Simulation summary

LuScTa₂O₈ in P2
functional: PBEsol
remark: doubtful
hole effective mass (harmonic mean over directions): 2.071 m0